{"formula": "AuAsTe", "sg": "P-1", "case": "neutral H_i defect, 30 atoms per supercell, pure elements as reference", "xc": "r2SCAN", "remark": "doubtful: it includes the strain energy of another functional's geometry", "formation energy [eV]": 0.53}